Calculated properties

carbon dioxide-III | AFQMC | E<sub>coh</sub>: 5.693 eV atom⁻¹